Computed values

Task: estimate the DFT (r2SCAN) result for D022 tantalum trialuminide.
Answer: formation energy -0.37 eV per atom
When it is measured, the formation enthalpy is -26.1 kcal/mol (298 K).

Task: estimate the DFT (r2SCAN) result for GeSi3 (P2/m) (-0.8% biaxial strain in the (100) plane).
Answer: a-axis lattice constant 6.737 Å, unit-cell parameter b 3.858 Å, lattice parameter c 6.671 Å, theoretical density 3.182 g/cm^3, nearest-neighbor distance averaged over all atoms 2.357 Å and smallest first-neighbour distance of silicon 2.345 Å

Q: What does GFN1-xTB (tight binding) give for Ga4AlP5 (Cm) (+1% biaxial strain in the (001) plane)?
A: The average volume per atom is 22.5 Å^3/atom.

Task: estimate the PBE0 result for Mg2SSe (P-4m2) (+0.8% uniaxial strain along [001]).
Answer: calculated band gap E_g 4.50 eV